According to SevenNet-0 (machine-learned potential), orthorhombic AlNbO4 (space group Pnc2) (remark: without LO-TO splitting) has a highest Γ-point phonon frequency of 828 1/cm.

According to LDA, hexagonal RbAgTe (space group P-6m2) (remark: doubtful: the gap is so narrow that the bands may be inverted) has an electron band mass of 0.06 m0.

According to PET-OMat-S (machine-learned potential), orthorhombic Zr2AuCu (space group Cmmm) has an isotropic shear modulus μ (Hill approximation) of 36.11 GPa, an aggregate Young's modulus Y (VRH) of 98.25 GPa, a Poisson's ratio from the Hill-averaged bulk and shear moduli of 0.360, a v_L (polycrystal) of 4.107 km s⁻¹, an isotropic aggregate V_S of 1.919 km s⁻¹ and a Θ_D (elastic) of 242.1 K.

According to r2SCAN+rVV10, monoclinic Cs2NaLiZn2O4 (space group Cm) has an electron band mass of 0.33 m0.